Computed values

AM05 run on ordered BeGeAs1.5P0.5 in Pm (remark: doubtful: it includes the strain energy of another functional's geometry) finished: energy of mixing ΔE_mix (reference states: BeGeAs2 and BeGeP2, both in space group R3m) = 1.939 meV atom⁻¹